formula; case; method; remark; result
aqueous Si(OH)2F-H + HF2⁻ reaction (Si-H bond broken); 1 M etchant, 3 more waters treated explicitly, associative channel; DLPNO-CCSD(T)/CBS//B3LYP-D4 plus ωB97M-V/SMD solvation; this method missed its lab check; "Gibbs free energy of association of the separated reactants into the reactant complex at 25 °C 8.8 kJ/mol; Gibbs free energy of the first transition state (Si-F bond formation) relative to the separated reactants at 25 °C 22.4 kJ/mol; Gibbs free energy change for forming the intermediate adduct from the separated reactants at 25 °C 4.6 kJ/mol; relative Gibbs energy of TS2 (Si-H cleavage and H transfer, 25 °C, separated reactants = 0) 59.2 kJ/mol; Gibbs energy ΔG of the post-reactive complex relative to the reactants at infinite separation (25 °C) -104.1 kJ/mol"
splitting of the germanium–hydrogen bond of Ge(SiH3)2F–H (a cluster mimicking SiGe) by solvent water; +3 explicit H2O, pure H2O, associative; PBE0-D3(BJ)/SMD//B3LYP-D4; this method missed its lab check; "Gibbs free energy of association of the separated reactants into the reactant complex at 25 °C 17.9 kJ/mol; Gibbs free energy change for forming the intermediate adduct from the separated reactants at 25 °C 19.1 kJ/mol; free-energy change at 25 °C on going from the separated reactants to the second transition state (in which Ge–H breaks and 4 H transfers occur) 121.9 kJ/mol; Gibbs energy ΔG of the post-reactive complex relative to the reactants at infinite separation (25 °C) 8.0 kJ/mol"
rupture of the Si–N linkage upon OH⁻ attack on Si(NHSiH3)(NH2)2–NH2 (a molecular model of silicon nitride) in aqueous media; 1 M etchant, 3 more waters treated explicitly, associative channel; ωB97M-V/SMD//B3LYP-D4; this method missed its lab check; "Gibbs free energy of association of the separated reactants into the reactant complex at 25 °C 27.1 kJ/mol; Gibbs free energy of the first transition state (Si-O bond formation) relative to the separated reactants at 25 °C 61.1 kJ/mol; Gibbs free energy of the first intermediate (adduct) relative to the separated reactants at 25 °C 36.2 kJ/mol; Gibbs energy ΔG of transition state 2 (transfer of hydrogen) relative to the infinitely separated reactants at 25 °C 39.6 kJ/mol; Gibbs free energy of the second intermediate (adduct) relative to the separated reactants at 25 °C 19.3 kJ/mol; Gibbs energy ΔG of the post-reactive complex relative to the reactants at infinite separation (25 °C) -34.2 kJ/mol"
aqueous cleavage of the Si-Si bond of SiF-Si at a corner of a ten-atom cage cut from silicon and capped with H, as on a (111) face (a cluster model of silicon) by HF; 1 M etchant, 3 more waters treated explicitly, associative channel; PBE0-D3(BJ)/SMD//B3LYP-D4; this method missed its lab check; "Gibbs free energy of association of the separated reactants into the reactant complex at 25 °C 25.0 kJ/mol; Gibbs energy change at 25 °C on going from the separated reactants to transition state 1 (Si-F formation accompanied by 2 H transfers) 56.8 kJ/mol; Gibbs free energy of the first intermediate (adduct) relative to the separated reactants at 25 °C 53.8 kJ/mol; G(INT2) − G(separated reactants) at 25 °C (bond broken, new group on the center) 94.7 kJ/mol; TS3 free energy referenced to the free reactants (H transfer, 25 °C) 108.5 kJ/mol; Gibbs energy ΔG of the post-reactive complex relative to the reactants at infinite separation (25 °C) -19.9 kJ/mol"